First-principles data

| Compound | Symmetry | Case | Functional | Remark | Result | observed |
|---|---|---|---|---|---|---|
| Ge(100)-(2×1), with one OH and one H on each dimer, and every OH on the same side of the row | - | band of the wag of CH2 bonded to C and N (mixed with the umbrella of CH3 bonded to C; 3 modes per cell) at the reacting site after the step O-H* + Hf(NEtMe)4 → O-Hf(NEtMe)3* + HNEtMe, 1.3 nm² cell | r²SCAN+rVV10 | the product may have lower forms | intensity-weighted average harmonic wavenumber 1370 1/cm; harmonic wavenumber with deuterium substituted for hydrogen 1064 1/cm | - |
| an adlayer of CHC on Si-terminated TaSi2(10-12) | - | 1.53 nm² cell | rev-vdW-DF2 | the surface itself rearranges; lies above a mixture of thinner and denser layers in rev-vdW-DF2 | work function at an adsorbate density of 7.9 nm⁻² 3.77 eV; mean Bader partial charge summed over each adsorbate, at 7.9 adsorbates per square nanometer -1.90 e; work function at an adsorbate density of 9.8 nm⁻² 3.76 eV; mean Bader partial charge summed over each adsorbate, at 9.8 adsorbates per square nanometer -1.76 e; work function at an adsorbate density of 10.5 nm⁻² 3.61 eV; mean Bader partial charge summed over each adsorbate, at 10.5 adsorbates per square nanometer -1.70 e | - |
| a shorted capacitor of polar (Pca21) Hf0.5Zr0.5O2 (001) between W(110) electrodes | - | 8 cation planes thick, ordered alloy, bcc W strained to fit the film, abrupt single-domain model, polarization counted from cubic fluorite, with 1/2 O added and 1/2 H added for each outermost cation at its top interface, polarized away from the top interface | r²SCAN+rVV10 | not checked against measurements | zero-field surface-normal polarization of the local structure at mid-thickness (cubic fluorite taken as P = 0) 58.4 μC/cm2; electric displacement field at the center of the film 58.9 μC/cm2; out-of-plane lattice strain in the center of the film relative to bulk under the same in-plane strain -0.2 %; average out-of-plane polar off-centering of cations relative to anions in the bulk 0.29 Å | - |
| isolated Cu adatom on Ru(0001) whose top layer contains Ir at a fraction of 1/4 | - | - | r²SCAN+rVV10 | the added element's arrangement is assumed | distance to the closest Ru atom at the transition state for the easiest surface hop 2.43 Å; elevation above the unadsorbed surface's outermost atom at the activated state of the easiest hop 1.94 Å; net Bader charge at the saddle point of the lowest-energy hopping path 0.12 e; magnitude of the Hirshfeld atomic spin population N↑ − N↓ of the adatom at the easiest hop's saddle point 0.00 μ_B | - |
| AlMe3 adsorbed on α-quartz SiO2(10-10) with 7.6 vicinal silanols per nm² | - | coverage 0.76 per nm², intact | RPBE-D3//r²SCAN+rVV10 | the same calculation in r2SCAN+rVV10 missed its lab check | adsorption energy referenced to half a gas-phase Al2Me6 dimer -0.44 eV | - |
| zinc monoxide | P63mc | (0001) intrinsic stacking fault with ...ABABCBCB... stacking, under 3% tensile strain along the plane's normal, counting the work against that constant stress | r2SCAN meta-GGA | - | dilatation normal to the fault plane 0.01 Å; −eΔφ across the fault, going toward the cation face (φ = electrostatic potential) -0.059 eV | - |
| bare a-InGaZnO4 slab | - | etch step *Zn + *OH + HCl(g) → *Zn-Cl + H2O(g) (HCl turning OH into H2O, with its Cl going to Zn; once the site has reacted with 1 HCl), 1.16 nm² cell | rev-vdW-DF2//r²SCAN+rVV10 | not checked against measurements; one patch of a glass that a learned potential made | reaction energy at infinite separation of both reactants and products 0.39 eV | - |
| L12 Al3Sc(111)/L12 Al3Sc(111) interface with 11.5 × 10¹⁴ C atoms/cm² | - | listed from the bottom up, close-packed rows parallel, the two leads aligned | PBEsol + Landauer transport | the same calculation in r2SCAN missed its lab check on sharp joins of pure metals; an idealized interface | ASR (area-specific resistance) 2.84 fΩ m²; mean electron reflection probability 60.6 %; G/A (Landauer) 0.2132 ×10¹⁵ S/m² | - |
| tetragonal (P42/nmc) Hf0.5Zr0.5O2 with Ge on 6.25% of the cation sites | - | clamped to the polar phase's (111) plane at +2% biaxial strain, in its own lowest orientation, one quasi-random Hf15Zr15Ge2O64 cell | r2SCAN meta-GGA | not checked against measurements; the tetragonal cell is distorted, and is tetragonal only on average | smallest pseudocubic lattice constant 5.069 Å; intermediate edge length of the pseudocubic cell 5.131 Å; largest pseudocubic lattice parameter 5.253 Å | - |
| HI on Al-terminated θ-CuAl2(001) with 10.9 preadsorbed F atoms per nm² | - | 1.46 nm² cell | rev-vdW-DF2 | the surface itself rearranges; the layer rearranges into a lower form than its reference; the search may have missed a lower arrangement of the layer; may include a further rebuilding of the surface | adsorption-induced work function change 0.26 eV; highest adsorbate normal-mode frequency (harmonic approximation) 2088 1/cm | - |
| amorphous HfO2 with 6.7 OH per nm² | - | reaction MoCl5 → MoCl4* + Cl* at a full inhibitor layer of butylphosphonic acid (bound by BuPO3H2 + OH* → PC4H10O3* + H2O; 3.3 per nm²), 1.19 nm² cell | r²SCAN+rVV10 | not checked against measurements; one patch of a glass that a learned potential made | ΔE_rxn (separated reactants → adsorbed products) -0.35 eV | - |
| IrO2 | P42/mnm | W migration by the vacancy mechanism, on Ir's site, paired with a vacancy of Ir, rich limits set by the pure elements or spontaneous vacancies, ignoring other compounds | optB86b-vdW on r²SCAN geometries | the same calculation in r2SCAN missed its lab check; a lower path may be missing; diffusion in real samples may be far faster | activation energy for diffusion including vacancy formation in the iridium-rich limit 6.52 eV; activation energy for diffusion including vacancy formation in the oxygen-rich limit 3.68 eV | - |
| rupture of the Si–N linkage upon H2PO4⁻ attack on Si(NH2)3–NHSiH3 (a molecular model of silicon nitride) in aqueous media | - | 3 further explicit waters, etchant at 1 mol/L, associative path | ωB97M-V/C-PCM//B3LYP-D4 | this method missed its lab check | product-complex free energy at 25 °C, referenced to the free reactants -17.9 kJ/mol | - |
| nickel monoaluminide | Pm-3m | stoichiometric crystal | r²SCAN + transition-state theory with r²SCAN vibrations | this method missed its lab check on diffusion in compounds; a lower path may exist | activation energy for net-transport (non-tracer) diffusion of whole formula units at 300 °C 3.46 eV; log10 of the mass-transport (not tracer) diffusion coefficient of whole formula units in cm²/s at 100 °C -47.1; log10 of the mass-transport (not tracer) diffusion coefficient of whole formula units in cm²/s at 300 °C -30.7; log10 of the mass-transport (not tracer) diffusion coefficient of whole formula units in cm²/s at 400 °C -26.2; pre-exponential term in the Arrhenius fit of the net-transport diffusivity of entire formula units (not a tracer diffusivity) 0.5 cm²/s; activation volume for net-transport (non-tracer) diffusion of whole formula units 1.12 atomic volumes | - |
| HfSiO4 | I41/amd | interstitial F | DD-RSH-CAM | a lower state may be missing; the guest may have taken a host atom's site; this method missed its lab check | (+3/+2) CTL above the VBM 0.41 eV; (+3/+2) CTL below the CBM 8.45 eV | - |
| La-substituted polar orthorhombic HfO2 with La on 6.25% of cation sites and 1.56% of the O sites vacant to compensate it | - | (001) film at +1% biaxial strain, one quasi-random Hf30La2O63 cell | DFT (PBEsol) | not checked against measurements | cell length a 5.312 Å; cell parameter b 5.094 Å; unit-cell parameter c 5.057 Å | - |
| Zn and Zr co-doped wurtzite GaN (8.33% and 8.33% of cation sites, respectively) | - | stress-free, one quasi-random Ga40Zn4Zr4N48 cell, single domain | DFT-LDA | not checked against measurements | second-order elastic constant C11 329 GPa; second-order elastic constant C12 141 GPa; second-order elastic constant C13 112 GPa; second-order elastic constant C33 338 GPa; second-order elastic constant C44 83 GPa | - |
| metallic silver | Fm-3m | substitutional In-Rh pair (both on Ag sites), 108-site supercell, 2.74 Å apart, on lattice sites 2.90 Å apart, sharing 4 host neighbours | r2SCAN meta-GGA | this method missed its lab check on indium's pairs in Cu and Ag | E_b (positive if bound) 0.213 eV | - |
| the bcc Mo(110) / 7 atomic planes of Ta-terminated WC-type TaN(0001) / bcc Mo(110) junction | - | listed from the bottom up, matched at 15:14:15 surface cells, strained by up to 0.9%, close-packed rows parallel | r²SCAN + Landauer transport | this method missed its lab check on sharp joins of pure metals; an idealized interface | ASR (area-specific resistance) 41.6 fΩ m²; mean electron reflection probability 98.0 %; G/A (Landauer) 0.02353 ×10¹⁵ S/m² | - |
| step NbCl2* + H* → NbCl* + HCl* on NbSi2(10-12) with Si termination | - | - | rev-vdW-DF2 | - | Nb–Cl distance in the transition state, breaking bond 3.30 Å; Cl-H bond length in the transition state (forming bond) 1.43 Å; magnitude of the TS imaginary frequency with the slab atoms held fixed 116 1/cm; net charge on the adsorbate at the saddle point (Bader partitioning) 0.32 e; zero-point vibrational energy correction to the forward reaction barrier -0.07 eV | - |
| the gas-phase dissociative electron attachment e⁻ + SiMe3Cl → SiMe3 + Cl⁻ | - | - | PBE0-D3(BJ)//ωB97X-D3(BJ) | not checked against measurements | thermochemical threshold E_th(0 K) 1.43 eV | - |
| TiSi2 | Fddd | (111) surface, outer planes as cut: Si/Ti/Ti/Si at depths of 0.0/0.3/1.3/1.6 Å, axes: 4.8 × 8.3 × 8.5 Å | rev-vdW-DF2 | not checked against measurements | surface energy per unit area (at mid-range chemical potentials) 2.27 J/m2; surface energy per unit area (Si-poor limit) 2.24 J/m2; surface energy per unit area (Si-rich limit) 2.30 J/m2 | - |
| interstitial B at the coincidence interface of tetragonal MoSi2(110) with β-Si3N4(0001) | - | most stable site, one solute atom per 0.53 nm², matched at 3:1 surface cells, rotated by 29.9°, Si3N4 strained by 3.1% and 2.8% | r2SCAN meta-GGA | an idealized interface, with no sites tried inside the Si3N4 | distance from the B solute to the nearest N atom 1.37 Å; B solute charge from Bader analysis 0.50 e; B solute Voronoi volume 11.5 Å³ | - |
| polar o-HfO2 with 6.25% of the cations replaced by Y, placed by filling adjacent cation planes normal to its b axis in turn, and 1.56% of the O sites vacant for compensation | - | stress-free, Hf30Y2O63 cell, uniform polarization reversal with the polar and spacer layers swapping roles | r²SCAN+rVV10 | not checked against measurements; another path to the same state is lower | ferroelectric switching barrier 101.8 meV per formula unit | - |
| the gas-phase dissociative ionization e⁻ + GaBr3(py) → GaBr2(py) + Br⁺ + 2 e⁻ | - | py: pyridine | PBE0-D3(BJ)//ωB97X-D3(BJ) | not checked against measurements | thermochemical threshold E_th(0 K) 15.55 eV | - |
| gas-phase dissociation WOCl4(NCMe)⁺ → WOCl4 + MeCN⁺ | - | NCMe: acetonitrile | ωB97M-V//ωB97X-D3(BJ) | not checked against measurements | D(0 K) 3.03 eV | - |
| BaNb4O6 | P4/mmm | - | r2SCAN meta-GGA | - | cell length a 4.192 Å; c-axis length 8.215 Å | a = 4.182, c = 8.213 Å (X-ray diffraction) |
| gas-phase reaction Al(acac)(CH3)2 → Al(CH3C(O)CHC(CH2)O)(CH3) + CH4 | - | acac: acetylacetonate | CCSD(T)//PBE0-D3(BJ) | the same calculation in ωB97M-V missed its lab check | heat of reaction, ΔH, at 298 K 83.0 kJ/mol | - |
| antipolar orthorhombic (Pbca) Hf0.5Zr0.5O2 with Si on 9.38% of the cation sites | - | stress-free, one quasi-random Zr15Hf14Si3O64 cell | DFT-LDA | not checked against measurements | relative energy with respect to the ferroelectric Pca2_1 phase 23.6 meV per formula unit | - |
| indium monophosphide | F-43m | in uniaxial strain normal to (110), lateral lattice held | RPBE | - | Cauchy stress at 1.2% tensile strain 1.17 GPa; Cauchy stress at 3% tensile strain 2.79 GPa; Cauchy stress at 6% tensile strain 5.13 GPa; Cauchy stress at 9% tensile strain 7.00 GPa; Cauchy stress at 12% tensile strain 8.43 GPa; Cauchy stress at 15% tensile strain 9.44 GPa | - |
| a-SiN:H with 20 at.% H (Si44N62H26 model) | - | reaction Si-N + H2 → Si-H + H-N of one molecule with one Si-N bond, at one 1.71 Å bond picked as typical, with the attacked Si bonded to 4 N, and the leaving N to 3 Si at angles of 111° and 131° to the bond | r²SCAN+rVV10 | barely checked against measurements; the glass is a bond-switching model; other bonds change too; probably about 0.2 eV too low, to judge by coupled cluster on molecules; the highest of 2 saddles; the attacked bond doesn't fully break | E_TS (vs. free gas + empty glass) 2.44 eV; activation barrier ΔE‡ referenced to the molecule's most stable precursor state at the bond 2.04 eV | - |
| CH2CCHCCH adsorbed on Al/Co-terminated CoAl(110) | - | - | RPBE//rev-vdW-DF2 | the same calculation in rev-vdW-DF2 missed its lab check | E_ad (negative = bound) -3.01 eV; reaction energy of formation from gaseous CH4 and gaseous H2 6.64 eV | - |